Calculated properties

At the GGA-PBEsol level, Li3PS2Se2 (C2) shows a lattice constant a of 11.49 Å, a lattice constant b of 5.727 Å and a lattice constant c of 5.747 Å.

According to MACE-MPA-0 (machine-learned potential), glaserite-type K3NaSe2O8 (P-3m1) has a formation energy of -1.55 eV/atom.

According to PBE+D3(BJ), a two-dimensional structure of orthorhombic silicon diphosphide (Pbam) (2-layer) has an ionization energy of 5.21 eV.

According to HSE06@PBE, orthorhombic aluminum orthoniobate (Cmmm) has a calculated band gap of 3.45 eV.